Calculated properties

According to rev-vdW-DF2, a sheet of alpha-OSn (2 layers) has a cleaving energy of 0.4 J m⁻².